InGaZnO4 with an amorphous structure, O atom (bonded to 1 In, 1 Ga and 2 Zn; 3.22 Å from the defect) at an O vacancy (charge 0; the missing O was bonded to 2 In and 2 Ga; nearest metals In at 1.6 Å, Ga at 2.0 Å, Ga at 2.4 Å, In at 2.6 Å and Zn at 2.9 Å)
functional: LAK on r²SCAN geometries
remark: such values missed their lab check; a learned potential made the glass
¹⁷O QCC (C_Q): 2.25 MHz